formula & symmetry & system & functional & remark & result \\
\hline
Zr$_5$Ru & Cmmm, orthorhombic & in the Nb$_5$Ru lattice & r2SCAN & - & density of states within about 0.2 eV of the Fermi energy 0.917 states/eV per atom \\
LaTi$_3$ & Cmmm, orthorhombic & in the LaSc$_3$ lattice & PBEsol & - & density of states within about 0.2 eV of the Fermi energy 2.242 states/eV per atom; Fermi-surface average of v$_F$ 2.012 10⁵ m/s; spin polarization around the Fermi energy -0.44 %; largest local spin magnetic moment μ$_{spin}$ 0.476 Bohr magnetons; direction-averaged Drude plasma frequency 3.502 eV; bulk resistivity × MFP, directional mean 9.922 10⁻¹⁶ Ω m² \\
Ga$_3$AlAs$_4$ & Amm2, orthorhombic & - & MACE-MPA-0 (machine-learned potential) & - & volume per atom 23.6 Å^3/atom \\
CuAl$_2$Se$_3$Cl & Cm, monoclinic & - & LDA & - & average electron effective mass 0.20 m_e \\
Sc$_2$GaN$_3$ & I4/mmm, tetragonal & biaxially strained by +1% in the (001) plane & HSE06 & - & theoretical band gap 1.51 eV \\
HfThCl$_8$ & I$\bar{4}$m2, tetragonal & biaxially strained by +1% in the (110) plane & DD-RSH-CAM & - & theoretical smallest direct gap 5.914 eV \\
Rh5Sn3 & Cmmm & - & HISS & - & volume per atom 15.6 Å^3/atom \\
Ti$_4$ZnCoN$_2$ & Amm2, orthorhombic & biaxially strained by +1.2% in the (010) plane & r2SCAN & - & frequency of the lowest Γ-point optical mode (negative values denote imaginary frequencies) -53.97 cm⁻¹ \\
Pt$_3$Au$_6$ZnHg$_2$ & Cmm2, orthorhombic & - & PBEsol & - & volume per atom 16.7 Å^3/atom \\
K2RbBiF6 & R3 & +3% biaxial strain in the (11-20) plane, other dimensions held & r²SCAN+D3(BJ)-ATM & - & ⟨ε$_∞$⟩ 2.055; mean long-wavelength refractive index 1.434 \\
NaAuH$_2$ & R$\bar{3}$m, rhombohedral & - & LDA & - & theoretical smallest direct gap 1.975 eV \\
NiCoO2 & R-3m & +3.6% biaxial strain in the (0001) plane, other dimensions held & r2SCAN & without LO-TO splitting & top zone-centre optical mode 704 cm⁻¹ \\
Ag$_2$CdSiS$_2$Se$_2$ & Fmm2, orthorhombic & - & PBEsol & - & hole eff. mass (directional harmonic avg.) 0.631 m_e; Hill shear modulus 16.78 GPa; E$_{VRH}$ 46.23 GPa; Poisson's ratio (Hill) 0.378; polycrystalline P-wave velocity 4.059 km s⁻¹ \\
CdInAsTe & R3m, rhombohedral & - & SCAN+rVV10 & - & enthalpy of formation -0.33 eV per atom \\
Ca$_3$S$_2$Se & P$\bar{3}$m1, trigonal & - & LDA & - & hole eff. mass (directional harmonic avg.) 0.465 m_e \\
LiRhS2 & P-3m1 & - & PBEsol & doubtful & static relative permittivity 19.0 \\
ZrSnS3Se & P3m1 & - & r²SCAN+rVV10 & - & frequency of the lowest Γ-point optical mode (negative values denote imaginary frequencies) 25.48 cm⁻¹ \\
Ti$_3$Zn$_2$Cd & Cmmm, orthorhombic & - & MACE-MPA-0 (machine-learned potential) & without LO-TO splitting & top zone-centre optical mode 229 cm⁻¹ \\
VW$_3$ & P4/mmm, tetragonal & - & HSE06 & - & bulk modulus B$_0$ 301 GPa \\
BaInP & P3m1, trigonal & - & PET-OMAD-S (machine-learned potential) & - & volume per atom 29.9 Å^3/atom \\
LuTaN$_2$O & Ima2, orthorhombic & - & r²SCAN-L & - & theoretical smallest direct gap 1.604 eV \\
KNaH4N2 & Pm & - & RPA@r²SCAN & - & enthalpy of formation -0.33 eV per atom \\
Cd2Zn3Te5 & R3m & - & PBEsol & - & volume per atom 30.4 Å^3/atom \\
WZr$_3$Se$_4$Te$_4$ & P3m1, trigonal & - & rVV10 & - & volume per atom 27.3 Å^3/atom \\